optB88-vdW//rev-vdW-DF2 gives SiH2I2* on Co/Si-terminated CoSi2(110) (remark: the same calculation in rev-vdW-DF2 missed its lab check) an adsorption energy (negative if bound) of -1.03 eV and a formation energy (against HI(g), SiH4(g) and H2(g)) of -2.39 eV.
r2SCAN+rVV10 predicts that SF6 adsorbed on Si(111)-(1×1)-H with monolayer H termination of the top Si atoms (0.87 intact molecules per nm²) (remark: not checked against measurements) has an adsorption energy (negative if bound) of -0.17 eV.
rev-vdW-DF2 predicts that O2 adsorbed on Ru(0001) precovered with 1.9 chd per nm² (1.59 nm² cell, chd: 1,3-cyclohexadiene) (remark: this method missed its lab check on clean surfaces; an adsorbed state may be short-lived; only a state on top of the layer, and a chemisorbed one may have been missed) has an adsorption energy (negative if bound) of -0.32 eV.
ωB97M-V//r2SCAN+rVV10 gives O2/r-SnO2(110) (clean) (0.78 intact molecules per nm²) (remark: not checked against measurements; depends on the slab's thickness) an adsorption energy (negative if bound) of -0.31 eV.
rev-vdW-DF2//r2SCAN+rVV10 gives WOCl4 on amorphous Al2O3 with 7.2 OH/nm² (0.90 intact molecules per nm²) (remark: not checked against measurements; one small patch, and a learned potential made the glass; the surface is metastable, as it has a lower form; a bond of the surface opens) an adsorption energy (negative if bound) of -1.42 eV.
RPA@PBEsol//r2SCAN+rVV10 predicts that H2S adsorbed at the bare (110) facet of In0.5Ga0.5As (0.69 intact molecules per nm²) (remark: this method missed its lab check; the alloy is an ordered stand-in) has an adsorption energy (negative if bound) of -0.61 eV.
r2SCAN+rVV10 gives pyrrole adsorbed on amorphous HfO2 with 6.7 OH per nm² (coverage 0.84 per nm², intact) (remark: not checked against measurements; one small patch, and a learned potential made the glass) an adsorption energy (negative if bound) of -0.88 eV.
ωB97M-V//r2SCAN+rVV10 gives NO adsorbed on H-terminated 4H-SiC(0001), with one H on each top Si atom (1.02 intact molecules per nm²) (remark: not checked against measurements; at best metastable, as a reacted form is lower in r2SCAN+rVV10) an adsorption energy (negative if bound) of -0.09 eV.
HSE06-D3//r2SCAN+rVV10 predicts that CHF3/fluorinated rutile-TiO2(110) (F_t 5.2 nm⁻², F_br 5.2 nm⁻²) (0.87 intact molecules per nm²) (remark: not checked against measurements; depends on the slab's thickness; the surface is metastable, as it has a lower form) has an adsorption energy (negative if bound) of -0.21 eV.
r2SCAN+rVV10 gives ClF3 on amorphous SiO2 with 4.1 Si-CH3 groups/nm² (0.69 intact molecules per nm²) (remark: not checked against measurements; one small patch, and a learned potential made the glass; at best metastable, as a reacted form is lower in r2SCAN+rVV10) an adsorption energy (negative if bound) of -0.52 eV.
r2SCAN+rVV10 gives bis(1-dimethylamino-2-methyl-2-propoxo)germanium adsorbed on bare Cu(111) (0.67 intact molecules per nm²) (remark: this method missed its lab check) an adsorption energy (negative if bound) of -2.28 eV.
optB88-vdW//rev-vdW-DF2 gives Al(CH3CH(CH3)O)I2 adsorbed on Al-terminated γ-TiAl(110) (remark: the same calculation in rev-vdW-DF2 missed its lab check; some starts fell apart, so it may be short-lived) an adsorption energy (negative if bound) of -2.88 eV and a formation energy (against Al(s), CH4(g), H2O(g), HI(g) and H2(g)) of -3.67 eV.
HSE06-D3//r2SCAN+rVV10 predicts that H2O/β-Si3N4(0001) (clean surface) (0.67 intact molecules per nm²) (remark: not checked against measurements; the search probably missed a loosely bound state; the surface is metastable, as it has a lower form; at best metastable, as a reacted form is lower in r2SCAN+rVV10) has an adsorption energy (negative if bound) of 1.20 eV.
RPA@PBEsol//r2SCAN+rVV10 gives AlCl3(ads) on freestanding ML-MoS2 (0.72 intact molecules per nm²) (remark: not checked against measurements; counts from the monomer, though the vapour can be largely dimers) an adsorption energy (negative if bound) of -0.59 eV.
RPBE//rev-vdW-DF2 predicts that PH3 adsorbed on Co(0001) (remark: the same calculation in rev-vdW-DF2 missed its lab check; some starts fell apart, so it may be short-lived) has an adsorption energy (negative if bound) of -0.76 eV.
r2SCAN+rVV10//rev-vdW-DF2 gives SiBr3CH3 adsorbed on Mo/Si-terminated tetragonal MoSi2(110) (remark: the same calculation in rev-vdW-DF2 missed its lab check) an adsorption energy (negative if bound) of -2.18 eV and a formation energy (against CH4(g), SiH4(g), HBr(g) and H2(g)) of -4.53 eV.
RPBE//rev-vdW-DF2 predicts that Si2H6 on Rh(111) with 6.0 preadsorbed Cl atoms per nm² (1.01 nm² of surface per periodic cell) (remark: the same calculation in rev-vdW-DF2 missed its lab check on clean surfaces; it may split as it lands) has an adsorption energy (negative if bound) of 0.23 eV.
rev-vdW-DF2//r2SCAN+rVV10 gives SiH2(NEt2)2 adsorbed on fluorinated wurtzite ZnO(10-10), with 11.9 F per nm² (coverage 0.50 per nm², intact) (remark: not checked against measurements; the surface is metastable, as it has a lower form; a bond of the surface opens) an adsorption energy (negative if bound) of -1.45 eV.
rev-vdW-DF2 gives the CH3OH adsorbate on Mo(321) (remark: this method missed its lab check) an adsorption energy (negative if bound) of -1.04 eV and a formation energy (against CH4(g), H2O(g) and H2(g)) of 0.14 eV.
r2SCAN+rVV10 predicts that MeOH adsorbed on bare β-Mo2N(001) (coverage 0.69 per nm², intact) (remark: this method missed its lab check; the surface is metastable, as it has a lower form) has an adsorption energy (negative if bound) of -1.06 eV.
r2SCAN+rVV10 predicts that OH/(2×2)-O/Ir(111) with a quarter monolayer of fcc-site O (0.98 intact molecules per nm²) (remark: not checked against measurements) has an adsorption energy (negative if bound) of -2.81 eV.
r2SCAN+rVV10//rev-vdW-DF2 gives Al(N(CH3)2)2(acac) adsorbed on Al-terminated θ-CuAl2(001) (acac: acetylacetonate) (remark: the same calculation in rev-vdW-DF2 missed its lab check) an adsorption energy (negative if bound) of -3.02 eV and a formation energy (against Al(s), CH4(g), H2O(g), NH3(g) and H2(g)) of 4.87 eV.